Computed values

Within DD-PBE0, interstitial H in amorphous In-Si-O with an In/Si atomic ratio of 14/1 (remark: a learned potential made the glass; not checked against measurements) is found to have a standard deviation over sites of the lowest single-hop barrier (charge +1, the proton moves to another O) of 0.14 eV.
the reaction NH* → H* + N* on Al/Co-terminated CoAl(110) precovered with 6.6 Al(CH3) per nm² (0.91 nm² surface supercell) was studied in optB88-vdW//rev-vdW-DF2 (remark: the same calculation in rev-vdW-DF2 missed its lab check on clean surfaces' barriers; an adsorbed state may be short-lived; the barrier may be too high, as the path starts above the reactants' lowest state; the layer rearranges into a higher form than its reference, and a lower one may exist), where its activation barrier from the adsorbed reactant equals 1.96 eV.
Within r2SCAN, an O atom (bonded to 2 In and 1 Zn; to 3 In and 1 Zn without the defect; 3.47 Å from the defect) at an O vacancy (charge 0; the missing O was bonded to 4 In; nearest metals In at 1.9 Å, In at 2.3 Å, In at 2.5 Å, In at 2.7 Å and Zn at 3.1 Å) in amorphous In-Zn-O with In:Zn = 5:1 (remark: such values missed their lab check; a learned potential made the glass; it may ionize in a larger cell) is found to have a quadrupole coupling C_Q of ¹⁷O of 3.71 MHz and a field-gradient asymmetry η of 0.87.
An ordered monolayer of the thiol C11H22S (R-SH → RS* + ½ H2, R = undec-10-enyl) on clean NiAl(110) (grafting density 4.33 molecules/nm², 1 per simulation cell) was studied in BEEF-vdW on rev-vdW-DF2 geometries (remark: not checked against measurements), where its reaction energy per molecule (from the uncoated surface and the gas, negative if favourable) equals -1.35 eV and its work function of the uncoated surface equals 4.93 eV.
The band of the symmetric N-H stretch of NH2 bonded to Si (2 modes per cell) at the reacting site after the step N-H* + HfCl4 → N-HfCl3* + HCl on Si(100)-(2×1) with coadsorbed NH₂ and H (one pair per dimer, all NH₂ along one edge of the dimer row) (1.2 nm² supercell) was studied in rev-vdW-DF2 (remark: not checked against measurements; the product may have lower forms), where its infrared intensity (per cell, field normal to the surface) equals 4.2 km/mol.
the unimolecular gas-phase decomposition of La(OAc)₃ to La(OAc)₂ + OAc was studied in PBE0-D3(BJ)//ωB97X-D3(BJ) (remark: not checked against measurements), where its bond dissociation energy at 0 K equals 5.72 eV.
Within r2SCAN, Mo₃Si (Pm3̄n) (Cr₃Si prototype, [111] tensile loading, all other stresses zero) is found to have a strain energy (at 15% tensile strain) of 234.2 meV/atom, a strain energy (at 17.5% tensile strain) of 300.0 meV/atom, a strain energy (at 20% tensile strain) of 367.3 meV/atom, a strain energy (at 22.5% tensile strain) of 433.6 meV/atom and a strain energy (at 25% tensile strain) of 496.6 meV/atom.
CO adsorbed on α-quartz SiO2(0001) with 9.7 F per nm² (coverage 0.70 per nm², intact) was studied in RPBE-D3//r2SCAN+rVV10 (remark: not checked against measurements), where its adsorption energy (negative if bound) equals -0.12 eV.
gaseous Al(dmae) (name: (2-dimethylaminoethoxo)aluminium) was studied in binary-encounter-Bethe (BEB) theory on G0W0 levels//ωB97X-D3(BJ) (remark: not checked against measurements), where its total electron-impact ionization cross section at 50 eV equals 18.2 Å², its total electron-impact ionization cross section at 70 eV equals 19.0 Å², its total electron-impact ionization cross section at 100 eV equals 18.3 Å², its total electron-impact ionization cross section at 200 eV equals 14.4 Å², its total electron-impact ionization cross section at 500 eV equals 8.39 Å² and its total electron-impact ionization cross section at 1000 eV equals 5.07 Å².
Within RPBE//r2SCAN+rVV10, the etch step *ReCl2 + *Cl → ReCl3(g) (the Re is an adatom, and takes Cl from the terrace) on Re(0001) with its terrace covered by 3.8 Cl per nm² (surface unit cell of 1.05 nm²) (remark: not checked against measurements; a lower path may exist; the products lie above the transition state; the saddle covers only part of the step; the saddle may be that of another motion) is found to have an activation barrier of 0.17 eV.
Be-doped 3C-SiC (F-43m, 7.6×10²⁰ cm⁻³, 1.56% of Si sites substituted) (periodic impurity array (q = 0), undoped r2SCAN latt. params., site sym. 3m, w/o SOC) was studied in LAK on r2SCAN geometries (remark: not checked against measurements; another form is close in energy, and other methods may prefer it), where its theoretical mean energy of the minority-spin impurity band in the gap (above the valence band edge) equals 0.85 eV, its theoretical bottom of the minority-spin impurity band in the gap (above the valence band edge) equals 0.70 eV, its theoretical top of the minority-spin impurity band in the gap (above the valence band edge) equals 1.01 eV, its filling of the minority-spin impurity band in the gap equals 0.0 %, its share on Be of the minority-spin impurity band in the gap equals 7 % and its share on Be's neighbors of the minority-spin impurity band in the gap equals 50 %.
the elementary step HCOOH* → CHOH* + O* on Ru(101̄5) precovered with 1.8 cyclopentadienyl groups per nm² (1.69 nm² surface supercell) was studied in optB88-vdW//rev-vdW-DF2 (remark: not checked against measurements), where its reaction energy (each species adsorbed separately) equals -0.87 eV.